At the MACE-MPA-0 (machine-learned potential) level, LaLuO₃ [P3m1] (remark: doubtful: the cell is unstable against strain in DFT) shows an elastic constant C11 of 169.3 GPa, an elastic constant C12 of 150.1 GPa, an elastic constant C13 of 74.75 GPa, an elastic constant C33 of 147.1 GPa and an elastic constant C44 of 49.57 GPa.